RbPt$_4$Ga$_4$ [I4/m], (3 1 0) slab by r2SCAN meta-GGA → WF 3.88 eV
ZrCdZn2 [P4/mmm], (101) surface by r2SCAN meta-GGA → WF 3.91 eV
Ba2Zn3Si [Fmmm], (111) surface by r2SCAN meta-GGA → WF 2.53 eV
Au$_7$CdAl$_2$ [I4/mmm], (1 1 4) slab by r2SCAN meta-GGA → WF 4.74 eV
YZrRu2 [P4/mmm], (103) surface by DFT (PBEsol) → WF 3.54 eV
ZrZn3 [P63/mmc], (21-30) surface by r2SCAN meta-GGA → WF 4.42 eV
fcc lanthanum, (1 1 1) slab by r2SCAN meta-GGA → WF 3.23 eV [observed: La (phase not stated): work function 3.3 eV (thermionic)]
NbNiAs [Pnma], (210) surface, no spin by r²SCAN+rVV10 → WF 4.48 eV